Within r2SCAN+rVV10, monoclinic BaB2Se4 [Cc] is found to have an energy separation between the two highest valence bands of 0.06 eV.
Within r2SCAN+rVV10, triclinic C15H9Br3N2O4S [P-1] is found to have an energy separation between the two highest valence bands of 0.00 eV.
Within DFT-r2SCAN, YBi(PO4)2 [I-4m2] is found to have an energy separation between the two highest valence bands of 0.66 eV.
monoclinic Li3Ca2TaS6 [C2/m] was studied in DFT-r2SCAN, where its energy separation between the two highest valence bands equals 0.01 eV.
triclinic C16H10BrNO2 [P-1] was studied in r2SCAN+rVV10, where its energy separation between the two highest valence bands equals 0.00 eV.
tetragonal RbNaMg2P2 [P4mm] was studied in r2SCAN+rVV10, where its energy separation between the two highest valence bands equals 0.00 eV.
trigonal RbK2Br3 [P-3m1] was studied in r2SCAN+rVV10, where its energy separation between the two highest valence bands equals 0.00 eV.
Ruddlesden–Popper Cs3Cd2Cl7 was studied in r2SCAN+rVV10, where its energy separation between the two highest valence bands equals 0.00 eV.
Sn(AsO4)F [Pnma] was studied in DFT-r2SCAN, where its energy separation between the two highest valence bands equals 0.00 eV.
Within r2SCAN+rVV10, tetragonal Cs4PoS [P4/mmm] is found to have an energy separation between the two highest valence bands of 0.00 eV.
Li2TlPS4 [I-42m] was studied in DFT-r2SCAN, where its energy separation between the two highest valence bands equals 0.65 eV.
orthorhombic strontium stannate (SrSnO3) [Cmcm] was studied in DFT-r2SCAN, where its energy separation between the two highest valence bands equals 0.00 eV.
monoclinic Tl2Sc2SnS6 [C2/m] was studied in r2SCAN+rVV10, where its energy separation between the two highest valence bands equals 0.61 eV.
Within DFT-r2SCAN, trigonal Rb3Ag2CeF9 [P-3m1] is found to have an energy separation between the two highest valence bands of 0.00 eV.
monoclinic Ag2MoI4O14 [C2/c] was studied in DFT-r2SCAN, where its energy separation between the two highest valence bands equals 0.00 eV.
Within DFT-r2SCAN, AgPtSbS3 [P212121] is found to have an energy separation between the two highest valence bands of 0.05 eV.
tetragonal BaIr4In2Sn4 [I-42m] was studied in DFT-r2SCAN, where its energy separation between the two highest valence bands equals 0.34 eV.
Within DFT-r2SCAN, BaCaSn [Pnma] is found to have an energy separation between the two highest valence bands of 0.00 eV.
Within DFT-r2SCAN, tetragonal Ba2SrSc2O6 [I4/mmm] is found to have an energy separation between the two highest valence bands of 0.12 eV.
Within DFT-r2SCAN, rhombohedral Tl2CdSnO6 [R3] is found to have an energy separation between the two highest valence bands of 0.00 eV.
Within r2SCAN+rVV10, monoclinic YBi3Se6 [P21/m] is found to have an energy separation between the two highest valence bands of 0.17 eV.
Within r2SCAN+rVV10, monoclinic C8H7BrO [Cc] is found to have an energy separation between the two highest valence bands of 0.00 eV.
Within r2SCAN+rVV10, hexagonal K2Zn2AsP [P-6m2] is found to have an energy separation between the two highest valence bands of 0.00 eV.
orthorhombic Ba5P2OSe [Cmc21] was studied in r2SCAN+rVV10, where its energy separation between the two highest valence bands equals 0.04 eV.
Within r2SCAN+rVV10, tetragonal Cs2HgAlBr5 [I4mm] is found to have an energy separation between the two highest valence bands of 0.21 eV.
rhombohedral Ba2AgP [R3m] was studied in r2SCAN+rVV10, where its energy separation between the two highest valence bands equals 0.05 eV.
triclinic RbSe3S [P-1] was studied in r2SCAN+rVV10, where its energy separation between the two highest valence bands equals 0.83 eV.
cubic In2SiF6 [Fm-3m] was studied in DFT-r2SCAN, where its energy separation between the two highest valence bands equals 0.00 eV.
orthorhombic Ba3ScBi3 [Cmce] was studied in r2SCAN+rVV10, where its energy separation between the two highest valence bands equals 0.09 eV.
bodieite (Bi2(SO4)(TeO3)2) was studied in DFT-r2SCAN, where its energy separation between the two highest valence bands equals 0.00 eV.
monoclinic AcBeZrN3 [P21/m] was studied in DFT-r2SCAN, where its energy separation between the two highest valence bands equals 0.00 eV.
Within DFT-r2SCAN, tetragonal thorium nitride chloride (ThNCl) [P4/nmm] is found to have an energy separation between the two highest valence bands of 0.51 eV.